Calculated properties

Within DFT (LDA), wurtzite Al0.75Sc0.25N with O on 6.25% of the anion sites and compensating vacancies on 2.08% of the cation sites ((0001) film at +3% biaxial strain, one quasi-random Al35Sc12N45O3 cell) (remark: the same calculation in r2SCAN+rVV10 missed its lab check) is found to have a kt² of 37.0 %.